DFT results

Within HSE06 on r2SCAN geometries, an O atom (bonded to 1 In and 2 Ga; 2.59 Å from the defect) at interstitial H (charge -1; as H on metal; nearest metals Ga at 1.6 Å, Ga at 1.8 Å, Ga at 2.8 Å, In at 3.0 Å and Ga at 3.2 Å) in amorphous In-Ga-Zn oxide (In:Ga:Zn = 1:2:1) (remark: such values missed their lab check; a learned potential made the glass; usually not the lowest form at this charge) is found to have a ¹⁷O quadrupole coupling constant (C_Q) of 4.18 MHz.

An O atom (bonded to 3 In; 3.39 Å from the defect) at an O vacancy holding one H (charge +1; as H on metal; the missing O was bonded to 2 Ga; nearest metals Ga at 1.8 Å, Ga at 2.0 Å, Ga at 2.7 Å, In at 3.3 Å and In at 3.6 Å) in amorphous In-Ga-O with In:Ga = 1:2 was studied in HSE06 on r2SCAN geometries (remark: such values missed their lab check; a learned potential made the glass), where its ¹⁷O quadrupole coupling constant (C_Q) equals 4.79 MHz.

Within r²SCAN, an O atom (bonded to 2 Ga and 1 Zn at 1.77 to 2.14 Å) in amorphous Ga-Zn-O with Ga:Zn = 1:1 (defect-free, quenched sample 4) (remark: such values missed their lab check; a learned potential made the glass) is found to have a ¹⁷O quadrupole coupling constant (C_Q) of -5.01 MHz and an EFG asymmetry parameter η of 0.30.

An O atom (bonded to 3 Ga; 3.60 Å from the defect) at interstitial H (charge -1; as a hydroxyl; nearest metals Ga at 2.5 Å, In at 2.7 Å, Ga at 2.7 Å, Ga at 2.9 Å and Ga at 2.9 Å) in amorphous In-Ga-O with In:Ga = 1:5 was studied in LAK on r2SCAN geometries (remark: such values missed their lab check; a learned potential made the glass; metals trap two of the electrons, and in HSE06 such forms are almost never as stable as charge +1), where its ¹⁷O quadrupole coupling constant (C_Q) equals 5.69 MHz.

An O atom (bonded to 1 In, 1 Ga and 1 Zn; 3.43 Å from the defect) at an O vacancy (charge 0; the missing O was bonded to 1 In, 1 Ga and 2 Zn; nearest metals In at 1.6 Å, Ga at 1.9 Å, Zn at 2.1 Å, Zn at 2.1 Å and Zn at 3.5 Å) in amorphous 1:3:6 indium-gallium-zinc oxide was studied in r²SCAN (remark: such values missed their lab check; a learned potential made the glass), where its ¹⁷O quadrupole coupling constant (C_Q) equals 3.20 MHz and its EFG asymmetry parameter η equals 0.62.

Within r²SCAN, an O atom (bonded to 2 Ga and 1 Zn at 1.82 to 1.89 Å) in amorphous Ga-Zn oxide (Ga:Zn = 5:1) (defect-free, quenched sample 5) (remark: such values missed their lab check; a learned potential made the glass) is found to have a ¹⁷O quadrupole coupling constant (C_Q) of 5.19 MHz and an EFG asymmetry parameter η of 0.48.

An O atom (bonded to 1 In, 1 Ga and 1 Zn; 3.95 Å from the defect) at an O vacancy holding one H (charge -1; as H on metal; the missing O was bonded to 1 Ga and 2 Zn; nearest metals Zn at 1.6 Å, Ga at 1.6 Å, Zn at 2.6 Å, Zn at 2.7 Å and Zn at 3.4 Å) in amorphous 2:1:1 indium-gallium-zinc oxide was studied in LAK on r2SCAN geometries (remark: such values missed their lab check; a learned potential made the glass; it may ionize in a larger cell; metals trap two of the electrons, and in HSE06 such forms are almost never as stable as charge +1), where its ¹⁷O quadrupole coupling constant (C_Q) equals 4.82 MHz.

Within LAK on r2SCAN geometries, an O atom (bonded to 3 In; 2.64 Å from the defect) at interstitial H (charge +1; as a hydroxyl; nearest metals In at 2.5 Å, In at 2.5 Å, In at 2.8 Å, In at 3.0 Å and In at 3.3 Å) in amorphous In-Ga-Zn oxide (In:Ga:Zn = 4:1:1) (remark: such values missed their lab check; a learned potential made the glass) is found to have a ¹⁷O quadrupole coupling constant (C_Q) of 3.86 MHz.